Calculated properties

Sr2Pd4ZnSb3 (space group P-4m2) by DFT (r2SCAN) => formation enthalpy -0.82 eV atom⁻¹
Pd2Pt5Cu (space group I4/mmm) by DFT (r2SCAN) => Pd 4d partial density of states at the Fermi level per eV per Pd atom 1.09, Pt 5d partial density of states at the Fermi level per eV per Pt atom 1.04, Cu 3d partial density of states at the Fermi level per eV per Cu atom 0.33
C13H12F2N2O4 (space group Pc) by r2SCAN+rVV10 => electron effective mass along a direction 5° from [100] 2.6 m_0, effective electron mass at 5° to the ab-plane normal 6.0 m_0
SrAg2NiF6 (space group P21/c) by r2SCAN+U => magnetization 0.16 T